Computed values

With r²SCAN+rVV10, we obtain for rearranged, initially bare β-Si3N4(0001) with 4.0 N/nm² each replaced by 3 F (1.50 nm² surface cell) (remark: a rebuilt layer, which a real surface needn't reach) a highest occupied level of the slab's upper half (relative to vacuum) of -7.74 eV and a lowest unoccupied level of the slab's upper half (relative to vacuum) of -2.06 eV.
With r²SCAN+rVV10, we obtain for amorphous Al2O3 with F (rearranged, 1.8 O replaced per nm², 2 F added per O removed) (1.11 nm² surface cell) (remark: a rebuilt layer, which a real surface needn't reach; one patch of a glass that a learned potential made) a highest occupied level of the slab's upper half (relative to vacuum) of -9.06 eV and a lowest unoccupied level of the slab's upper half (relative to vacuum) of -3.46 eV.
Calculations on AlN(10-10), with one OH on each top Al and one H on each top N, after adsorbing 8.6 HCl per nm² (0.93 nm² cell) with HSE06//r²SCAN+rVV10 (remark: a rebuilt layer, which a real surface needn't reach; the starting surface has a lower form) yield a highest occupied level of the slab's upper half (relative to vacuum) of -7.85 eV and a lowest unoccupied level of the slab's upper half (relative to vacuum) of -2.64 eV.
Calculations on F-covered InP(110) at a coverage of 5.4 F atoms/nm², starting from the clean surface (1.47 nm² surface cell) with HSE06//r²SCAN+rVV10 (remark: a rebuilt layer, which a real surface needn't reach; r2SCAN+rVV10 missed its lab check on level shifts) yield a highest occupied level of the slab's upper half (relative to vacuum) of -6.13 eV and a lowest unoccupied level of the slab's upper half (relative to vacuum) of -4.27 eV.
With HSE06//r²SCAN+rVV10, we obtain for F-substituted α-quartz SiO2(0001) (1.4 O nm⁻² removed from the clean siloxane surface, 2 F added per O removed) (1.44 nm² surface cell) a highest occupied level of the slab's upper half (relative to vacuum) of -10.00 eV and a lowest unoccupied level of the slab's upper half (relative to vacuum) of -1.53 eV.
With r²SCAN+rVV10, we obtain for a rearranged, initially bare m-HfO2(001) slab with O replaced at an areal density of 0.9 nm⁻² by 2 Cl per O (1.05 nm² surface cell) a highest occupied level of the slab's upper half (relative to vacuum) of -8.20 eV and a lowest unoccupied level of the slab's upper half (relative to vacuum) of -3.45 eV.
With r²SCAN+rVV10, we obtain for initially bare Si0.5Ge0.5(100), with buckled dimers (p(2×2)), after adsorbing 4.9 HCl per nm² (1.23 nm² surface cell) (remark: a rebuilt layer, which a real surface needn't reach; one random arrangement of the alloy; this method missed its lab check on level shifts) a highest occupied level of the slab's upper half (relative to vacuum) of -5.66 eV and a lowest unoccupied level of the slab's upper half (relative to vacuum) of -4.11 eV.
Calculations on initially bare GaN(10-10), after replacing 3.0 N per nm² by 3 Cl each (0.99 nm² cell) with r²SCAN+rVV10 (remark: a rebuilt layer, which a real surface needn't reach) yield a highest occupied level of the slab's upper half (relative to vacuum) of -6.27 eV and a lowest unoccupied level of the slab's upper half (relative to vacuum) of -3.75 eV.
With r²SCAN+rVV10, we obtain for the hydroxylated β-Ga2O3(010) surface (5.8 terminal OH nm⁻², 5.8 bridging OH nm⁻²) after substitution of Br for 5.8 OH nm⁻² (1.37 nm² surface cell) a highest occupied level of the slab's upper half (relative to vacuum) of -7.11 eV and a lowest unoccupied level of the slab's upper half (relative to vacuum) of -4.55 eV.
With HSE06//r²SCAN+rVV10, we obtain for the initially bare bixbyite In2O3(111) surface after replacement of 3.4 O/nm² with Br (2 Br per O replaced) (1.78 nm² surface cell) (remark: a rebuilt layer, which a real surface needn't reach) a highest occupied level of the slab's upper half (relative to vacuum) of -8.07 eV and a lowest unoccupied level of the slab's upper half (relative to vacuum) of -4.49 eV.
Calculations on hydroxylated monoclinic ZrO2(-111) with a bridging OH coverage of 4.5 per nm², in which 3.0 OH per nm² have been replaced by Cl (1.33 nm² surface cell) with HSE06//r²SCAN+rVV10 yield a highest occupied level of the slab's upper half (relative to vacuum) of -7.83 eV and a lowest unoccupied level of the slab's upper half (relative to vacuum) of -2.81 eV.
With HSE06//r²SCAN+rVV10, we obtain for Si(111)-Cl surface with 1.7 nm⁻² of additional adsorbed Cl on top of one Cl per top Si atom (1.15 nm² surface cell) (remark: a rebuilt layer, which a real surface needn't reach; r2SCAN+rVV10 missed its lab check on level shifts) a highest occupied level of the slab's upper half (relative to vacuum) of -6.39 eV and a lowest unoccupied level of the slab's upper half (relative to vacuum) of -4.59 eV.
With HSE06//r²SCAN+rVV10, we obtain for HF-adsorbed MgO(100) (surface density 17.0 HF nm⁻², no preadsorbed species) (1.41 nm² surface cell) (remark: a rebuilt layer, which a real surface needn't reach) a highest occupied level of the slab's upper half (relative to vacuum) of -8.69 eV and a lowest unoccupied level of the slab's upper half (relative to vacuum) of -2.00 eV.
Calculations on a structurally rearranged OH-functionalized amorphous InGaZnO4 surface following OH-to-F ligand exchange at 3.4 nm⁻² (1.16 nm² surface cell) with r²SCAN+rVV10 (remark: one patch of a glass that a learned potential made) yield a highest occupied level of the slab's upper half (relative to vacuum) of -7.45 eV and a lowest unoccupied level of the slab's upper half (relative to vacuum) of -5.16 eV.
With HSE06//r²SCAN+rVV10, we obtain for the clean rutile SnO2(110) surface (1.29 nm² surface cell) (remark: sensitive to the slab's thickness) a highest occupied level of the slab's upper half (relative to vacuum) of -8.66 eV and a lowest unoccupied level of the slab's upper half (relative to vacuum) of -6.23 eV.